Calculated properties

[PBEsol] TiV2Mn [Immm], neutral V-on-Mn antisite, 36-atom cell: density of states within about 0.4 eV of the Fermi energy = 1.083 states/eV per atom
[HISS] BiGa2P(110) [#122], 6.2 Å film (remark: doubtful: it includes the strain energy of another functional's geometry): surface energy per unit area = 0.65 J m⁻²
[LDA] Al4CaMg [#216]: density of states within about 0.4 eV of the Fermi energy = 0.487 states/eV per atom
[HISS] SnZrBr6 [R-3], (11-20) surface, 17.1 Å film (remark: doubtful: it includes the strain energy of another functional's geometry): surface energy per unit area = 0.11 J m⁻²